First-principles data

Formula, Space group, Method, Result
tetragonal Ca₂AgAl, "P4/mmm, #123", r2SCAN, density of electronic states at ε_F 0.61 per eV per atom
tetragonal Rb₂Al₂SnSi, "P4mm, #99", r2SCAN, average interband ε₂ between 800 and 2500 nm 4.2